Q: What does HSE06 with spin-orbit coupling where it matters, over all directions give for orthorhombic BaIn<sub>2</sub>Te<sub>4</sub> (space group Cccm)?
A: The m<sub>e</sub>* is 0.29 m₀.

Q: What does HSE06 with spin-orbit coupling where it matters, over all directions give for chalcopyrite BeSnP<sub>2</sub>?
A: The m<sub>e</sub>* is 0.35 m₀.